Simulation summary

We ran r2SCAN+rVV10 on CaMn2Pb2 (No. 139) (spins ferromagnetic) and found that its magnetic moment is 1.6 Bohr magnetons per atom. When Zr8C3N5 (C2/m) (C2/m order with 54% unlike pairs) is calculated with r2SCAN+rVV10, the formation enthalpy is -1.7 eV atom⁻¹. When TiCoTe4 (No. 10) is calculated with rVV10, the ⟨d_NN⟩ (Co site, 6-fold coordination) is 2.638 Å. When WMoCuAl5 (No. 123) (+2.25% shear strain between [110] and [001]) is calculated with EAM (force field), the ΔE vs. the undeformed cell is 1.143 meV atom⁻¹ and the σ_shear is 1.006 GPa. When HfZrTiSiO8 (I-4m2) (-1% biaxial strain in the (110) plane) is calculated with HSE03, the calculated minimum direct band gap is 5.168 eV. When GeSi5N8 (No. 82) (+2% biaxial strain in the (110) plane) is calculated with GFN1-xTB (tight binding) (remark: doubtful), the hole eff. mass (directional harmonic avg.) is 2.877 m0. We ran SCAN on Ag5Ge2 (No. 166) (+1% biaxial strain in the (10-10) plane) and found that its average volume per atom is 18 Å³/atom. We ran PBE on MgHgSeTe (No. 156) and found that its c33 is 59.99 GPa, its c44 is 10.86 GPa, its ν_H is 0.341, its polycrystalline longitudinal elastic wave velocity v_l is 3.140 km s⁻¹, its S-wave velocity of the polycrystalline material is 1.544 km s⁻¹ and its Debye temperature (elastic) is 162.8 K. When AlBN2 (No. 25) (at 1 GPa) is calculated with r2SCAN+D3(BJ), the lattice parameter a is 2.745 Å, the b-axis lattice constant is 6.626 Å, the c lattice constant is 9.922 Å, the theoretical density is 2.422 g/cm3, the avg. NN distance r_NN is 1.541 Å and the shortest center-to-vertex distance in the N coordination polyhedron is 1.415 Å. When CdSnAsBi (No. 160) is calculated with PW91 (remark: doubtful: it includes the strain energy of another functional's geometry), the formation enthalpy is 0.0 eV atom⁻¹. When SmSI-type HfNCl is calculated with PBE+D3(BJ), the calculated bandgap energy is 2.2 eV. In the lab, it shows a band gap of 3.5 eV (β, indirect, approximate). When Sc2InGaO6 (R3) is calculated with MACE-MPA-0 (machine-learned potential), the bulk modulus B is 162 GPa.